First-principles data

Crystal	Space group	Method	Volume [Å³/atom]
C7Si	P3m1	MACE-MPA-0+D3(BJ) (machine-learned potential)	6.8